## Gd2ZnO4 (C2/m)
DFT (r2SCAN) results
shear modulus μ: 52.4 GPa
E-modulus: 138 GPa
Poisson ratio (ν): 0.32
ρ: 7.16 g/cm³
incompressibility K: 118 GPa
AU: 0.94

## tetragonal UNpSbN2 (I4mm)
DFT (r2SCAN) results
density of electronic states at εF: 0.096 per eV per atom

## trigonal NaMgScCl6 (P-31c)
r2SCAN+rVV10 results
EFG Vzz (Cl): -5.95 ×10²¹ V/m²
EFG asymmetry parameter η at the Cl site: 0.31
Cl quadrupolar coupling magnitude: 11.8 MHz
maximum chlorine nuclear quadrupole resonance (NQR) frequency: 5.97 MHz

## trigonal AgMgScF6 (P-31c)
hybrid DFT (HSE06) results
theoretical Eg^dir: 5.25 eV
theoretical E_gap with SO coupling: 5.16 eV

## tetragonal PbHgF4 (I4/mcm)
hybrid DFT (HSE06) results
theoretical Eg^dir: 3.39 eV
theoretical E_gap with SO coupling: 3.31 eV
theoretical minimum direct band gap with spin-orbit coupling: 3.31 eV

## tetragonal Zr8In (I4/mmm)
DFT (r2SCAN) results
mean atoms-in-molecules (AIM) basin volume for Zr: 22.2 Å^3
mean atoms-in-molecules (AIM) basin volume for In: 29.1 Å^3

## orthorhombic Sm2Cu3As3 (Pnma)
DFT (r2SCAN) results
density of electronic states at εF: 0.056 per eV per atom

## rhombohedral Rb4Tb3BiS8 (R-3m)
r2SCAN+rVV10 results
average electron effective mass: 0.65 m_0

## tetragonal Li2GaBS4 (I-4)
DFT (r2SCAN) results
ab-plane hole mass: 0.95 m_0
mh* (∥ c): 0.57 m_0

## NaEu2Te3 (C2/c)
r2SCAN+rVV10 results
EFG Vzz (Na): 0.16 ×10²¹ V/m²
EFG asymmetry parameter η at the Na site: 0.02
Na quadrupolar coupling magnitude: 0.408 MHz
maximum sodium nuclear quadrupole resonance (NQR) frequency: 0.204 MHz

## cubic CsNbN2 (Fd-3m)
DFT (r2SCAN) results
avg. Bader charge (Cs): 0.81 e
avg. Bader charge (Nb): 2.35 e
avg. Bader charge (N): -1.58 e

## monoclinic Y4InGa (P21/m)
DFT (r2SCAN) results
E_f: -0.5 eV atom⁻¹

## monoclinic La2C2Bi (C2/c)
DFT (r2SCAN) results
mean ε2 over 800–2500 nm (interband only, no Drude term): 9.0

## monoclinic Sr8Ga2Ge (C2/m)
DFT (r2SCAN) results
Drude plasma energy ħΩ_p: 1.38 eV
RMS Fermi velocity: 2.60 ×10⁵ m/s
ρλ: 73.1 ×10⁻¹⁶ Ω m²
minimum plasma energy ħω_p: 1.25 eV
largest principal plasma frequency: 1.56 eV
ρλ product along the best axis: 60.6 ×10⁻¹⁶ Ω m²

## orthorhombic La2Pd3Al9 (Cmcm)
DFT (r2SCAN) results
interband part of Im ε(ω) at a photon energy of 3 eV: 20
interband part of Im ε(ω) at a photon energy of 5 eV: 8.5

## CaCl2·2H2O (Pbcn)
r2SCAN+rVV10 shifted to the HSE06 gap results
direct absorption edge (α = 1 μm⁻¹): 7.03 eV
theoretical absorption onset relative to the band gap: 0.15 eV
direct absorption edge (α = 10 μm⁻¹): 7.88 eV
direct contribution to the absorption coefficient at 589 nm: 0.00 per μm
ideal solar cell efficiency for a 0.5 μm thick absorber with direct absorption only: 0.0 %